Simulation summary

[PBEsol+D3] cubic RbMgCl3, lead atom occupying a magnesium lattice site, 1 in 7 (remark: doubtful: it includes the strain energy of another functional's geometry): substitution energy = 2.94 eV
[r²SCAN] Pt2CuAl3 (P-4m2), germanium atom occupying an aluminum lattice site (next to 4 Pt), 1 in 12: substitution energy = 0.87 eV
[rMS-RPBEl] Mg2Pd3Sn3 (P63/mcm), lithium atom occupying a magnesium lattice site, 1 in 8 (remark: doubtful: it includes the strain energy of another functional's geometry): substitution energy = -0.14 eV
[MACE-MPA-0 (machine-learned potential)] CaScSe2 (P4/mmm), Na substituting for Ca, 1 in 8: substitution energy = 0.87 eV
[BEEF-vdW] Ag2Cu2O3 (Fddd), nitrogen atom occupying an oxygen lattice site (next to 4 Cu), 1 in 12 (remark: doubtful: it includes the strain energy of another functional's geometry): substitution energy = 2.77 eV
[r²SCAN] La2Rh3Ni (R-3m), silver atom occupying a rhodium lattice site, 1 in 12: substitution energy = 1.05 eV
[LDA] TiNiSi (P-62m), Ge substituting for Si (next to 3 Ni and 6 Ti), 1 in 9 (remark: doubtful: it includes the strain energy of another functional's geometry): substitution energy = 0.43 eV
[HSE06] YScInN3 (C2), cadmium atom occupying an indium lattice site (site 1 of 2), 1 in 6 (remark: doubtful: it includes the strain energy of another functional's geometry): substitution energy = 2.10 eV
[rVV10] MgCd2Sn3O6 (P1), In substituting for Cd (site 1 of 2), 1 in 4 (remark: doubtful: it relaxed to a cell whose proportions differ from the given one's by over 8%): substitution energy = 0.42 eV
[LDA] Ca2Y3S6 (C2/m), Cl substituting for S (site 2 of 2), 1 in 18 (remark: doubtful: it includes the strain energy of another functional's geometry): substitution energy = 0.42 eV
[r²SCAN] Be2ZnTe3 (Cc), copper atom occupying a zinc lattice site, 1 in 6: substitution energy = 1.37 eV
[r²SCAN] ScVCr2O6 (R3), nickel atom occupying a chromium lattice site (site 1 of 2), 1 in 8 (remark: doubtful): substitution energy = 2.65 eV